First-principles data

bare Cu(111) surface, reaction [C8H20NSi]* + Ru(EtCp)2 → EtCp* + [C8H20NSi]Ru(EtCp)* (Ru(EtCp)2 = bis(ethylcyclopentadienyl)ruthenium) at a full inhibitor layer of butyl(dimethylamino)dimethylsilane (bound by SiMe2(nBu)(NMe2) → SiC8H20N* + ½ H2; 1.3 per nm²), 1.48 nm² periodic slab model by r2SCAN+rVV10 (remark: an unconfirmed saddle) => Bader charge of the reacting Cu atom at the transition state 0.02 e, Bader charge of the reacting N atom at the transition state -1.47 e, Bader charge of the reacting Ru atom at the transition state 0.67 e